Calculations on NbSn2/AlN(000-1) with r2SCAN meta-GGA yield a specific interfacial energy of 2.05 J/m2. Calculations on ZrH/3C-SiC(110) with r2SCAN meta-GGA yield a specific interfacial energy of 1.70 J/m2. With r2SCAN meta-GGA, we obtain for TiNi3 on ZnTe(001) a specific interfacial energy of 1.23 J/m2. Calculations on Mo2B/ZnTe(001) with r2SCAN meta-GGA yield a specific interfacial energy of 1.70 J/m2. With r2SCAN meta-GGA, we obtain for ZrW2/AlAs(001) a specific interfacial energy of 0.51 J/m2. Calculations on Sr5Si3/Si(001), with In segregated at the interface with r2SCAN meta-GGA yield a specific interfacial energy of 0.16 J/m2. With r2SCAN meta-GGA, we obtain for Cr3Ge on AlSb(001) a specific interfacial energy of 1.65 J/m2. With r2SCAN meta-GGA, we obtain for LuSi/Si(110), with Ag segregated at the interface a specific interfacial energy of 0.87 J/m2. With r2SCAN meta-GGA, we obtain for Cr3Si on Si(001), with segregated S a specific interfacial energy of 1.65 J/m2. With r2SCAN meta-GGA, we obtain for ScGa/ZnO(000-1) a specific interfacial energy of -6.22 J/m2. With r2SCAN meta-GGA, we obtain for PtGe/AlN(0001) a specific interfacial energy of 1.69 J/m2. Calculations on Ni2In3/4H-SiC(000-1) with r2SCAN meta-GGA yield a specific interfacial energy of 1.62 J/m2.